Simulation summary

LiCaP (#189) | DFT (PBEsol) | conduction-band effective mass: 0.35 mₑ